Within GGA-PBEsol, monoclinic CoFeNi₅Pd₂ [Cm, no. 8] is found to have an energy of mixing from Co2Pd2Ni5 and Fe2Pd2Ni5 in the C2/m structure of -2.045 meV/atom, a Poisson's ratio (Hill average) of 0.311, a longitudinal speed of sound in a polycrystal of 5.853 km/s, a transverse speed of sound in a polycrystal of 3.066 km/s and an elastic Debye temperature of 452.1 K.